Calculated properties

[r2SCAN + SOC] K2CaMgSb2 [P-4m2]: valence spin splitting = 0.00 meV, conduction spin splitting = 0.00 meV, conduction spin splitting coefficient α = 0.08 eV Å
[r2SCAN + SOC] orthorhombic K2Mg3SiP4 [C222]: valence spin splitting = 0.00 meV, conduction spin splitting = 1 meV
[r2SCAN + SOC] monoclinic K2NaBiF6 [P21/c]: valence spin splitting = 0.00 meV, valence spin splitting coefficient α = 0.00 eV Å, conduction spin splitting = 0.00 meV, conduction spin splitting coefficient α = 0.00 eV Å
[r2SCAN + SOC] tetragonal CrTiV2O10 [P-4m2]: valence spin splitting = 0.00 meV, conduction spin splitting = 0.00 meV, conduction spin splitting coefficient α = 0.05 eV Å
[r2SCAN + SOC] tetragonal NaZn(OH)3 [P42bc]: valence spin splitting = 0.00 meV, conduction spin splitting = 0.00 meV
[r2SCAN + SOC] monoclinic ZrO2 [C2/m]: valence spin splitting = 0.00 meV, valence spin splitting coefficient α = 0.00 eV Å, conduction spin splitting = 0.00 meV, conduction spin splitting coefficient α = 0.00 eV Å
[r2SCAN + SOC] trigonal K3CaHg2F9 [P-3m1]: valence spin splitting = 0.00 meV, valence spin splitting coefficient α = 0.00 eV Å, conduction spin splitting = 0.00 meV, conduction spin splitting coefficient α = 0.00 eV Å
[r2SCAN + SOC] monoclinic BaSn2O3 [C2]: valence spin splitting = 7 meV, conduction spin splitting = 43 meV
[r2SCAN + SOC] HgSb2F12 [P-1]: valence spin splitting = 0.00 meV, valence spin splitting coefficient α = 0.00 eV Å, conduction spin splitting = 0.00 meV, conduction spin splitting coefficient α = 0.00 eV Å
[r2SCAN + SOC] Rb2TeS4 [C2/m]: valence spin splitting = 0.00 meV, valence spin splitting coefficient α = 0.00 eV Å, conduction spin splitting = 0.00 meV, conduction spin splitting coefficient α = 0.00 eV Å
[r2SCAN + SOC] trigonal TlHgScF6 [P312]: valence spin splitting = 10 meV, conduction spin splitting = 0.00 meV, conduction spin splitting coefficient α = 0.05 eV Å
[r2SCAN + SOC] monoclinic Ta3SCl7 [Cm]: valence spin splitting = 20 meV, conduction spin splitting = 11 meV, conduction spin splitting coefficient α = 0.17 eV Å
[r2SCAN + SOC] trigonal Ir(SH)Se [P3m1]: valence spin splitting = 54 meV, conduction spin splitting = 230 meV
[r2SCAN + SOC] SrAl2(PO4)2F2 [P212121]: valence spin splitting = 2 meV, conduction spin splitting = 0.00 meV
[r2SCAN + SOC] ilmenite-type TlSbO3: valence spin splitting = 0.00 meV, valence spin splitting coefficient α = 0.00 eV Å, conduction spin splitting = 0.00 meV, conduction spin splitting coefficient α = 0.00 eV Å
[r2SCAN + SOC] trigonal Ac2SiCl2 [P-3m1]: valence spin splitting = 0.00 meV, valence spin splitting coefficient α = 0.00 eV Å, conduction spin splitting = 0.00 meV, conduction spin splitting coefficient α = 0.00 eV Å
[r2SCAN + SOC] triclinic Cs3Pb2P7O21 [P-1]: valence spin splitting = 0.00 meV, valence spin splitting coefficient α = 0.00 eV Å, conduction spin splitting = 0.00 meV, conduction spin splitting coefficient α = 0.00 eV Å
[r2SCAN + SOC] cubic Cs2YInI6 [Fm-3m]: valence spin splitting = 0.00 meV, valence spin splitting coefficient α = 0.00 eV Å, conduction spin splitting = 0.00 meV, conduction spin splitting coefficient α = 0.00 eV Å
[r2SCAN + SOC] cubic VRuAs [F-43m]: valence spin splitting = 0.00 meV, conduction spin splitting = 0.00 meV
[r2SCAN + SOC] triclinic AgPH2Se4 [P1]: valence spin splitting = 24 meV, valence spin splitting coefficient α = 0.20 eV Å, conduction spin splitting = 10 meV
[r2SCAN + SOC] Rb3SbH2 [P-1]: valence spin splitting = 0.00 meV, valence spin splitting coefficient α = 0.00 eV Å, conduction spin splitting = 0.00 meV, conduction spin splitting coefficient α = 0.00 eV Å
[r2SCAN + SOC] trigonal TlGaAl2Cl8 [P-3m1]: valence spin splitting = 0.00 meV, valence spin splitting coefficient α = 0.00 eV Å, conduction spin splitting = 0.00 meV, conduction spin splitting coefficient α = 0.00 eV Å
[r2SCAN + SOC] orthorhombic C11H18N8O3 [Pmn21]: valence spin splitting = 0.00 meV, conduction spin splitting = 0.00 meV
[r2SCAN + SOC] triclinic BaHf15O31 [P1]: valence spin splitting = 0.00 meV, conduction spin splitting = 37 meV
[r2SCAN + SOC] tetragonal SnF4 [I41/amd]: valence spin splitting = 0.00 meV, valence spin splitting coefficient α = 0.00 eV Å, conduction spin splitting = 0.00 meV, conduction spin splitting coefficient α = 0.00 eV Å
[r2SCAN + SOC] Rb3PbCl5 [Pnma]: valence spin splitting = 0.00 meV, valence spin splitting coefficient α = 0.00 eV Å, conduction spin splitting = 0.00 meV, conduction spin splitting coefficient α = 0.00 eV Å
[r2SCAN + SOC] tetragonal PCl5 [P4/n]: valence spin splitting = 0.00 meV, valence spin splitting coefficient α = 0.00 eV Å, conduction spin splitting = 0.00 meV, conduction spin splitting coefficient α = 0.00 eV Å
[r2SCAN + SOC] MgBeO2 [Pna21]: valence spin splitting = 0.00 meV, conduction spin splitting = 0.00 meV
[r2SCAN + SOC] rhombohedral Fr2BaP2O6 [R-3m]: valence spin splitting = 0.00 meV, valence spin splitting coefficient α = 0.00 eV Å, conduction spin splitting = 0.00 meV, conduction spin splitting coefficient α = 0.00 eV Å
[r2SCAN + SOC] Li2Al2Si4O11(OH)2·H2O [P1]: valence spin splitting = 0.00 meV, conduction spin splitting = 0.00 meV
[r2SCAN + SOC] monoclinic C12H16O2 [P21/c]: valence spin splitting = 0.00 meV, valence spin splitting coefficient α = 0.00 eV Å, conduction spin splitting = 0.00 meV, conduction spin splitting coefficient α = 0.00 eV Å
[r2SCAN + SOC] MgCdTe2 [P3m1]: valence spin splitting = 0.00 meV, conduction spin splitting = 19 meV